Computed values

compound  space group  case  theory  result
ordered SnAs₀.₅P₀.₅  R3m  -  rev-vdW-DF2  formation enthalpy 0.01 eV/atom
Na₃AsS₄  Pmn2₁  start: r²SCAN  GW (G0W0 from r2SCAN)  calculated energy band gap 4.59 eV
baddeleyite-type NbON  P2₁/c  -  r2SCAN meta-GGA  εs 29.8
ScTiN₂  R3̄m  wavelength: 555, thickness: 200  GGA-PBEsol  lowest plasma energy Ep over electric-field directions 5.83 eV; intermediate principal plasma energy normalized to the largest 1; reflectance (555 nm) 21 %; quasi-static Q_LSPR (−ε1/ε2) at 555 nm 0.00; lightness index L* 54; a* (CIE 1976 L*a*b*) 7
RaAsS₃  P2₁/c  -  r2SCAN+rVV10  formation enthalpy -1.14 eV/atom
LiTaO₂  R3m  -  r2SCAN meta-GGA  calculated energy band gap 2.14 eV
NbO2I  Pnma  -  r2SCAN+D4  highest directional κL at 300 K (r2SCAN+vdW) 11.6 W m-1 K-1; 4ph scattering rate Γ_4ph normalised by the total rate for heat-carrying modes at 300 K (BTE with r2SCAN force constants) 7 %
Ti₂Au₂Al  I4/mmm  -  GGA-PBEsol  calculated density 10.55 g cm⁻³; electronic DOS g(EF) 0.28 per eV per atom
LiAlO₂  I4₁/amd  -  time-dependent LDA  main EELS peak energy (TDDFT) 24.5 eV
LiCaHg  Pnma  -  r2SCAN meta-GGA  net spin moment 0.00 Bohr magnetons per atom
LiV₃Au₂H₄  P4/mmm  -  r2SCAN meta-GGA  calculated energy band gap 0.00 eV
YNi₃Be₂  P6/mmm  -  r2SCAN+rVV10  net spin moment 0.00 Bohr magnetons per atom